We ran HSE06 hybrid DFT on ordered CdS0.25Te0.75 (space group No. 160) and found that its calculated direct band gap is 1.118 eV.

We ran HSE06 hybrid DFT on ScInPbCl6 (space group No. 149) and found that its cell parameter a is 7.128 angstrom, its cell parameter along the c axis is 6.763 angstrom, its density is 3.235 g/cm³ and its mean distance to the closest neighbouring atom is 2.632 angstrom.